Computed values

At the LAK on r²SCAN geometries level, a Ga atom (bonded to 5 O; 2.65 Å from the defect) at an O vacancy holding one H (charge -1; as H on metal; the missing O was bonded to 4 Ga; nearest metals Ga at 1.2 Å, Ga at 1.5 Å, Ga at 3.2 Å, Ga at 3.4 Å and Ga at 3.4 Å) in amorphous-phase Ga2O3 (remark: such values missed their lab check; a learned potential made the glass; metals trap two of the electrons, and in HSE06 such forms are almost never as stable as charge +1) shows a C_Q(⁷¹Ga) of 23.0 MHz.